DFT results

r2SCAN meta-GGA run on monoclinic ZrTaNb4N6 (space group C2/m, #12), +2% (100) biaxial strain finished: average volume per atom = 11.2 A^3/atom
PET-OMat-S (machine-learned potential) run on cubic MnFeTi4O8 (space group F-43m, #216) finished: average volume per atom = 11.5 A^3/atom
DFT (PBE) run on cubic perovskite BaMoO3 finished: average volume per atom = 13.4 A^3/atom
PET-OMAD-S (machine-learned potential) run on tetragonal sodium tetrathiostannate (Na4SnS4) (space group P-421c, #114), uniaxially strained by -2% along [110] finished: average volume per atom = 23.2 A^3/atom
PET-OMat-S (machine-learned potential) run on monoclinic SnGe2Si3N8 (space group Pm, #6) finished: average volume per atom = 12.2 A^3/atom
PBE+D3 run on rhombohedral HgPbO3 (space group R32, #155) finished: average volume per atom = 15.2 A^3/atom
DFT (PBEsol) run on hexagonal InAlO3 (space group P63/mmc, #194), under 3 GPa finished: average volume per atom = 10.8 A^3/atom
DFT (PBE) run on tetragonal Fe3PtCo2 (space group P4/mmm, #123) finished: average volume per atom = 12.3 A^3/atom